When tetragonal Ga$_2$AlP$_2$As (space group I$\bar{4}$m2, tetragonal) is calculated with DFT-r2SCAN (remark: doubtful), the effective mass of electrons is 0.36 m₀.
We ran PBE+D4 on Li2AlZn (space group F-43m) (1 + 1 superlattice) and found that its ΔE$_f$ is -0.20 eV atom⁻¹.
We ran PET-OMAD-S (machine-learned potential) on rock-salt titanium(IV) carbide (space group Fm$\bar{3}$m, cubic) (-0.8% biaxial strain in the (110) plane) and found that its lowest optical phonon frequency at Γ (imaginary shown as negative) is 511.4 cm^-1.
Measurements on CsI (Pm-3m) find a shear modulus of 7.37 GPa (CsCl type, 286 K, Hill average from single-crystal constants, ultrasonic pulse), a Young's modulus of 18 GPa, a C11 of 24.6 GPa (CsCl structure, 298 K, adiabatic), a C12 of 6.664 GPa (300 K) and a C44 of 6.29 GPa (CsCl type, single crystal, 298 K, adiabatic). We ran DFT-PBEsol on B2 caesium iodide and found that its Hill shear modulus is 7.93 GPa, its modulus of elasticity (Hill average) is 19.71 GPa, its stiffness matrix element C11 is 24.94 GPa, its stiffness matrix element C12 is 6.76 GPa and its stiffness matrix element C44 is 7.23 GPa.
When HfTaC (space group P3m1) is calculated with DFT-PBE (remark: doubtful: it includes the strain energy of another functional's geometry), the ΔE$_f$ is -0.63 eV atom⁻¹.
When orthorhombic SiGe (space group Pmma, orthorhombic) (-1% biaxial strain in the (001) plane) is calculated with PET-OMat-S (machine-learned potential), the average volume per atom is 21.7 Å3/atom.
When AlBN2 (space group P-4m2) is calculated with PBE+D3(BJ), the effective mass of electrons is 0.42 m₀.
We ran DFT-PBEsol on Ca3NSb (space group Pm-3m) and found that its effective mass of electrons is 0.13 m₀.